With r2SCAN+rVV10, we obtain for TeSe2 [Cmmm] a reflectance (450 nm) of 48 %, a reflectance (550 nm) of 57 %, a reflectance (633 nm) of 53 % and a reflectance (650 nm) of 53 %.

Calculations on Fe2RhPt [P4/mmm] with r²SCAN yield a reflectance (450 nm) of 67 %, a reflectance (550 nm) of 68 %, a reflectance (633 nm) of 66 % and a reflectance (650 nm) of 67 %.

Calculations on YZrNi$_4$Ga$_2$ [P$\bar{6}$m2] with r²SCAN yield a reflectance (450 nm) of 48 %, a reflectance (550 nm) of 48 %, a reflectance (633 nm) of 49 % and a reflectance (650 nm) of 51 %.

With r²SCAN, we obtain for MoNi$_2$Pt$_2$ [C2/m] a reflectance (450 nm) of 69 %, a reflectance (550 nm) of 69 %, a reflectance (633 nm) of 67 % and a reflectance (650 nm) of 67 %.

With r²SCAN, we obtain for Ba3Ag3Zn8 [Immm] a reflectance (450 nm) of 54 %, a reflectance (550 nm) of 53 %, a reflectance (633 nm) of 58 % and a reflectance (650 nm) of 58 %.

Calculations on SrMgAu$_2$Ga [I$\bar{4}$m2] with r²SCAN yield a reflectance (450 nm) of 58 %, a reflectance (550 nm) of 73 %, a reflectance (633 nm) of 79 % and a reflectance (650 nm) of 79 %.

With r²SCAN, we obtain for Y$_2$CuN [Cmcm] a reflectance (450 nm) of 41 %, a reflectance (550 nm) of 36 %, a reflectance (633 nm) of 37 % and a reflectance (650 nm) of 38 %.

Calculations on ScHf$_4$Fe$_5$ [P4/mmm] with r²SCAN yield a reflectance (450 nm) of 50 %, a reflectance (550 nm) of 49 %, a reflectance (633 nm) of 52 % and a reflectance (650 nm) of 53 %.

Calculations on Ti$_4$Co$_3$Zn [Pmmm] with r²SCAN yield a reflectance (450 nm) of 52 %, a reflectance (550 nm) of 49 %, a reflectance (633 nm) of 47 % and a reflectance (650 nm) of 47 %.

Calculations on Ti$_2$MoSn [P4/mmm] with r²SCAN yield a reflectance (450 nm) of 51 %, a reflectance (550 nm) of 55 %, a reflectance (633 nm) of 58 % and a reflectance (650 nm) of 58 %.

Calculations on SrPd$_3$Tl$_2$ [P6/mmm] with r²SCAN yield a reflectance (450 nm) of 53 %, a reflectance (550 nm) of 63 %, a reflectance (633 nm) of 59 % and a reflectance (650 nm) of 60 %.

Calculations on Cr3Mn5 [Cmmm] with r²SCAN yield a reflectance (450 nm) of 41 %, a reflectance (550 nm) of 31 %, a reflectance (633 nm) of 30 % and a reflectance (650 nm) of 31 %.

With r²SCAN, we obtain for Y$_3$C$_5$ [P4/mmm] a reflectance (450 nm) of 25 %, a reflectance (550 nm) of 43 %, a reflectance (633 nm) of 47 % and a reflectance (650 nm) of 48 %.

Calculations on Pa$_2$MoSi$_2$ [P4/mbm] with r²SCAN yield a reflectance (450 nm) of 54 %, a reflectance (550 nm) of 55 %, a reflectance (633 nm) of 58 % and a reflectance (650 nm) of 58 %.

With r²SCAN, we obtain for LaAu$_4$Al$_8$Ge [I4/mmm] a reflectance (450 nm) of 47 %, a reflectance (550 nm) of 45 %, a reflectance (633 nm) of 42 % and a reflectance (650 nm) of 42 %.

With r²SCAN, we obtain for KOs$_2$O$_6$ [Fd$\bar{3}$m] a reflectance (450 nm) of 23 %, a reflectance (550 nm) of 23 %, a reflectance (633 nm) of 54 % and a reflectance (650 nm) of 61 %.

With r²SCAN, we obtain for Sc$_3$Mg$_2$Ni$_3$ [P6$_3$/mcm] a reflectance (450 nm) of 54 %, a reflectance (550 nm) of 54 %, a reflectance (633 nm) of 60 % and a reflectance (650 nm) of 61 %.

Calculations on La$_5$PtZn$_2$ [Pbam] with r²SCAN yield a reflectance (450 nm) of 58 %, a reflectance (550 nm) of 65 %, a reflectance (633 nm) of 65 % and a reflectance (650 nm) of 65 %.

Calculations on TiCoRhAl [F$\bar{4}$3m] with r²SCAN yield a reflectance (450 nm) of 51 %, a reflectance (550 nm) of 50 %, a reflectance (633 nm) of 46 % and a reflectance (650 nm) of 46 %.

With r²SCAN, we obtain for PtIn6Ge2 [P-62m] a reflectance (450 nm) of 75 %, a reflectance (550 nm) of 75 %, a reflectance (633 nm) of 75 % and a reflectance (650 nm) of 75 %.

With r²SCAN, we obtain for Pd5Sb2 [C2/m] a reflectance (450 nm) of 48 %, a reflectance (550 nm) of 53 %, a reflectance (633 nm) of 55 % and a reflectance (650 nm) of 56 %.

Calculations on Li$_4$AgAl [Immm] with r²SCAN yield a reflectance (450 nm) of 65 %, a reflectance (550 nm) of 75 %, a reflectance (633 nm) of 76 % and a reflectance (650 nm) of 76 %.

Calculations on NbWMo [P3m1] with r²SCAN yield a reflectance (450 nm) of 60 %, a reflectance (550 nm) of 57 %, a reflectance (633 nm) of 60 % and a reflectance (650 nm) of 60 %.

With r²SCAN, we obtain for Ni2Ta9Se6 [P-62m] a reflectance (450 nm) of 41 %, a reflectance (550 nm) of 43 %, a reflectance (633 nm) of 43 % and a reflectance (650 nm) of 45 %.

Calculations on La3Al3Sn2 [Cmcm] with r²SCAN yield a reflectance (450 nm) of 49 %, a reflectance (550 nm) of 47 %, a reflectance (633 nm) of 47 % and a reflectance (650 nm) of 48 %.

Calculations on Au$_3$Zn$_2$Al [Cmmm] with r²SCAN yield a reflectance (450 nm) of 72 %, a reflectance (550 nm) of 73 %, a reflectance (633 nm) of 72 % and a reflectance (650 nm) of 73 %.

With r²SCAN, we obtain for Sc$_2$Rh$_6$C [Fm$\bar{3}$m] a reflectance (450 nm) of 54 %, a reflectance (550 nm) of 53 %, a reflectance (633 nm) of 50 % and a reflectance (650 nm) of 50 %.

With r2SCAN+rVV10, we obtain for SbAs$_2$ [C2/m] a reflectance (450 nm) of 41 %, a reflectance (550 nm) of 38 %, a reflectance (633 nm) of 39 % and a reflectance (650 nm) of 39 %.

With r2SCAN+rVV10, we obtain for AgNb$_2$S$_4$ [P3m1] a reflectance (450 nm) of 40 %, a reflectance (550 nm) of 33 %, a reflectance (633 nm) of 32 % and a reflectance (650 nm) of 32 %.

With r²SCAN, we obtain for NiPd$_2$S$_2$ [Ibam] a reflectance (450 nm) of 58 %, a reflectance (550 nm) of 55 %, a reflectance (633 nm) of 58 % and a reflectance (650 nm) of 59 %.

Calculations on V$_2$Ni$_6$Ir [C2/m] with r²SCAN yield a reflectance (450 nm) of 69 %, a reflectance (550 nm) of 69 %, a reflectance (633 nm) of 68 % and a reflectance (650 nm) of 68 %.

Calculations on Pd$_2$Cu$_5$Al [Pbam] with r²SCAN yield a reflectance (450 nm) of 55 %, a reflectance (550 nm) of 62 %, a reflectance (633 nm) of 69 % and a reflectance (650 nm) of 70 %.